Simulation summary

cubic BaNbO3, substitutional tantalum on the niobium site (Ta_Nb), 1 in 7 by N12 -> DOS within ~0.4 eV of E_F 0.253 states/eV per atom
CoAlSi (P2_1/m, monoclinic), substitutional copper on the cobalt site (Cu_Co), 1 in 12 by r²SCAN -> DOS within ~0.4 eV of E_F 0.427 states/eV per atom
ScPd2Ag (P4/mmm, tetragonal) by r2SCAN+D3(BJ) (remark: doubtful: the average over energy may be far from the value at the Fermi level itself, and can even change the other way) -> DOS within ~0.4 eV of E_F 0.457 states/eV per atom
TiSn3S5Se3 (P1, triclinic), neutral selenium vacancy defect (Vac_Se) (site 1 of 3), 24-atom cell by HISS -> DOS within ~0.4 eV of E_F 0.029 states/eV per atom